Calculated properties

With GW (G0W0 from PBE), we obtain for SnSi5 (P31m, no. 157) a calculated min. direct gap of 0.939 eV.